{"formula": "rutile germanium oxide", "sg": "P4_2/mnm", "case": "+1% biaxial strain in the (001) plane", "xc": "GGA-PBE", "hole effective mass (harmonic mean over directions) [m_e]": 1.329}
{"formula": "monoclinic SnGe2Si3N8", "sg": "C2/m", "xc": "GLLB-SC", "hole effective mass (harmonic mean over directions) [m_e]": 0.759}
{"formula": "trigonal Cd3HgS4", "sg": "P3m1", "case": "-2% uniaxial strain along [11-20]", "xc": "r²SCAN", "hole effective mass (harmonic mean over directions) [m_e]": 0.322, "total energy per atom referenced to zero strain [meV/atom]": 1.638, "uniaxial stress (tension positive) [GPa]": -0.947}
{"formula": "cubic trilithium bismuthide", "sg": "Fm-3m", "case": "-2.25% uniaxial strain along [111], other dimensions held", "xc": "GGA-PBEsol", "hole effective mass (harmonic mean over directions) [m_e]": 0.186, "total energy per atom referenced to zero strain [meV/atom]": 3.097, "uniaxial stress (tension positive) [GPa]": -2.175}
{"formula": "triclinic Si2As3PO14", "sg": "P1", "xc": "revPBE+D3(BJ)", "hole effective mass (harmonic mean over directions) [m_e]": 2.464}
{"formula": "monoclinic LuScSi2O7", "sg": "C2", "case": "+3% biaxial strain in the (001) plane", "xc": "vdW-DF-cx", "remark": "doubtful", "hole effective mass (harmonic mean over directions) [m_e]": 2.071}
{"formula": "zinc blende hafnium monocarbide", "sg": "F-43m", "case": "-1.5% uniaxial strain along [001]", "xc": "GLLB-SC", "remark": "doubtful", "hole effective mass (harmonic mean over directions) [m_e]": 0.834}
{"formula": "triclinic Al5GaAs4Sb2", "sg": "P1", "case": "+1% biaxial strain in the (100) plane", "xc": "LDA", "remark": "doubtful", "hole effective mass (harmonic mean over directions) [m_e]": 0.147}
{"formula": "tetragonal ZrSi4GeN8", "sg": "I-4", "case": "+1.6% biaxial strain in the (001) plane", "xc": "r²SCAN", "remark": "doubtful", "hole effective mass (harmonic mean over directions) [m_e]": 2.126}
{"formula": "orthorhombic GaAl2As3", "sg": "Imm2", "case": "-3.6% uniaxial strain along [100]", "xc": "LDA", "hole effective mass (harmonic mean over directions) [m_e]": 0.187, "total energy per atom referenced to zero strain [meV/atom]": 10.93, "uniaxial stress (tension positive) [GPa]": -4.405}
{"formula": "cubic SrBaHf2O6", "sg": "Fm-3m", "xc": "GGA-PBE", "remark": "doubtful", "hole effective mass (harmonic mean over directions) [m_e]": 1.158}
{"formula": "YSc4In2N7", "sg": "Cm", "xc": "rSCAN", "remark": "doubtful", "hole effective mass (harmonic mean over directions) [m_e]": 0.489}